Computed values

crystal	symmetry	case	functional	computed widest DOS gap near the Fermi level EF [eV]	computed ε(lowest unoccupied) − ε(highest occupied) [eV]
Mg2O3V	Immm	N_O (site 2 of 2), on 1 of 18 sublattice sites	HSE06	2.239	0.000
KNa2P	Pmmn	-	HSE06	0.879	0.879